Calculated properties

harmonic transition-state theory on RPBE//rev-vdW-DF2 gives the reaction CH3OH* + F* → CH3O* + HF* on Ru(0001) precovered with 11.8 F per nm² (1.02 nm² cell) (remark: an adsorbed state may be short-lived; only an estimate, as no saddle converged) a log10(k_rev/s⁻¹) at 300 °C, per site at unit coverages of 3.1.
harmonic transition-state theory on optB88-vdW//rev-vdW-DF2 gives the reaction Ir(C2H4)2(Cp)* + O* → Ir(cyclo[CCHCHCHCH])(C2H4)2* + OH* on Ir(100) (remark: the same calculation in rev-vdW-DF2 missed its lab check on barriers; an adsorbate's ring lies on the surface, and has nearly left its metal; DFT didn't follow the whole path) a log10(k_rev/s⁻¹) at 300 °C, per site at unit coverages of -17.2.
harmonic transition-state theory on RPBE//rev-vdW-DF2 gives CuI* decomposition to Cu* + I* over Al-terminated θ-CuAl2 (001) pre-covered by 15.7 Al nm⁻² (slab cell with a surface area of 1.46 nm²) (remark: the surface itself rearranges; an adsorbed state may be short-lived) a log10(k_rev/s⁻¹) at 300 °C, per site at unit coverages of 10.6.
harmonic transition-state theory on r²SCAN+rVV10//rev-vdW-DF2 gives the reaction NiCp2* → Ni(cyclo[CCHCHCHCH])(Cp)* + H* on Ni(111) (remark: the same calculation in rev-vdW-DF2 missed its lab check on barriers; an adsorbate's ring lies on the surface, and has nearly left its metal) a log10(k_rev/s⁻¹) at 300 °C, per site at unit coverages of -10.6.
harmonic transition-state theory on RPBE//rev-vdW-DF2 gives the reaction of adsorbed SiH4 with adsorbed F to give adsorbed SiH3 and adsorbed HF on Rh(111) pre-covered with 11.9 F atoms per nm² (slab cell with a surface area of 1.01 nm²) (remark: an adsorbed state may be short-lived; a lower path, on which other bonds change too, may exist) a log10(k_rev/s⁻¹) at 300 °C, per site at unit coverages of -11.8.
harmonic transition-state theory on RPBE//rev-vdW-DF2 predicts that the reaction Co(iPr-amd)2* → Co(CH3CH(CH3)NC(CH2)NCH(CH3)CH3)(iPr-amd)* + H* on Co/Si-terminated CoSi2(110) (iPr-amd: N,N'-diisopropylacetamidinate) (remark: may be bound too weakly, as this method favours another spin; the barrier may be far too high, as the path may not begin at the reactant's lowest pose) has a log10(k_rev/s⁻¹) at 300 °C, per site at unit coverages of 3.2 and a log10 of the reaction probability per incident gas molecule at 300 °C of -25.6.
harmonic transition-state theory on optB88-vdW//rev-vdW-DF2 gives the reaction Si3H8* → SiH3SiH2* + SiH3* on Ni-terminated δ-Ni2Si(100) (axes b < a < c) precovered with 2.9 CH2CHCH2 per nm² (slab cell with a surface area of 1.05 nm²) (remark: the same calculation in rev-vdW-DF2 missed its lab check on clean surfaces' barriers; the layer rearranges into a higher form than its reference, and a lower one may exist; an adsorbate has partly split) a log10(k_rev/s⁻¹) at 300 °C, per site at unit coverages of 1.2.
harmonic transition-state theory on rev-vdW-DF2 predicts that the elementary step SiH3Cl* → SiH3* + Cl* on the Si-terminated (10-12) surface of NbSi2 at a preadsorbed Si coverage of 13.7 nm⁻² (slab cell with a surface area of 1.53 nm²) (remark: this method missed its lab check on clean surfaces' barriers; the surface itself rearranges; the layer has a lower arrangement that the search missed) has a log10(k_rev/s⁻¹) at 300 °C, per site at unit coverages of -0.9.
harmonic transition-state theory on optB88-vdW//rev-vdW-DF2 gives the surface reaction Mo(NH)I2(ads) → Mo(HI)NI(ads) on Mo/N-terminated β-Mo2N(001) (remark: the same calculation in rev-vdW-DF2 missed its lab check on barriers; the path's real top is probably higher; only an estimate, as no saddle converged) a log10 kb(300 °C) in s⁻¹, backward reaction of 12.4.
harmonic transition-state theory on RPBE//rev-vdW-DF2 predicts that H loss from SiHBr2* to give SiBr2* and H* on the Si-terminated (10-11) facet of hexagonal-phase MoSi2 (remark: no saddle, as the path falls straight to the products) has a log10(k_rev/s⁻¹) at 300 °C, per site at unit coverages of 7.4.
harmonic transition-state theory on rev-vdW-DF2 predicts that the reaction Rh(cyclo[CCHCHCHCH])* → Rh* + cyclo[CCHCHCHCH]* on Si-terminated MnP-type RhSi(011) (axes b < a < c) precovered with 15.2 Si per nm² (slab cell with a surface area of 1.58 nm²) (remark: this method missed its lab check on clean surfaces' barriers; the saddle has no imaginary mode on a rigid slab; the surface itself rearranges) has a log10(k_rev/s⁻¹) at 300 °C, per site at unit coverages of 5.5.
harmonic transition-state theory on RPBE//rev-vdW-DF2 gives the surface dissociation step CoH(PF2)* + * → Co(PF2)* + H* on Al/Co-terminated CoAl(110) (remark: a ligand is bound by another atom than usual) a log10(k_rev/s⁻¹) at 300 °C, per site at unit coverages of 11.3.
harmonic transition-state theory on r²SCAN+rVV10//rev-vdW-DF2 gives SiH3OCH(CH3)2* dissociation to SiH2OCH(CH3)2* and H* on C54-phase TiSi2(131) with mixed Si/Ti termination (indexed with a < b < c) (remark: the same calculation in rev-vdW-DF2 missed its lab check on barriers) a log10(k_rev/s⁻¹) at 300 °C, per site at unit coverages of 7.6 and a log10 of the reaction probability per incident gas molecule at 300 °C of 0.0.
harmonic transition-state theory on optB88-vdW//rev-vdW-DF2 gives bond scission SiH3Cl* → SiH3* + Cl* on Ru/Si-terminated CsCl-structure RuSi(110) bearing 16.5 Ru per nm² (slab cell with a surface area of 0.97 nm²) (remark: the same calculation in rev-vdW-DF2 missed its lab check on clean surfaces' barriers; the surface itself rearranges; the program warned about an electronic state; only an estimate, as no saddle converged; may be too fast, as any rise to the separated fragments isn't counted; a reactant or product has no intact minimum) a log10(k_rev/s⁻¹) at 300 °C, per site at unit coverages of -12.2.
harmonic transition-state theory on r²SCAN+rVV10//rev-vdW-DF2 predicts that Al(CH3)3* → Al(CH3)2* + CH3* on Ru-precovered, Al-terminated RuAl(100) (22.3 Ru/nm²) (slab cell with a surface area of 1.07 nm²) (remark: the same calculation in rev-vdW-DF2 missed its lab check on clean surfaces' barriers; the program warned about an electronic state; an adsorbed state may be short-lived; the surface itself rearranges; the layer rearranges into a lower form than its reference; the layer has a lower arrangement that the search missed; the layer is metastable; no saddle was found on the path) has a log10(k_rev/s⁻¹) at 300 °C, per site at unit coverages of 9.5.
harmonic transition-state theory on RPBE//rev-vdW-DF2 gives the surface reaction Si2H6(ads) → 2 SiH3(ads) on Si-terminated tetragonal WSi2(112) with 18.5 W per nm² coadsorbed (slab cell with a surface area of 1.24 nm²) (remark: an adsorbed state may be short-lived; the layer is metastable; only an estimate, as no saddle converged; may be too fast, as any rise to the separated fragments isn't counted; a reactant or product has no intact minimum) a log10(k_rev/s⁻¹) at 300 °C, per site at unit coverages of -2.0.
harmonic transition-state theory on r²SCAN+rVV10//rev-vdW-DF2 gives the surface dissociation step TiI2* + * → TiI* + I* on Si/Ti-terminated Ti5Si3(0001) (remark: the same calculation in rev-vdW-DF2 missed its lab check on barriers; run without spin, with rev-vdW-DF2's change with spin added; the program warned about an electronic state) a log10(k_rev/s⁻¹) at 300 °C, per site at unit coverages of 7.0.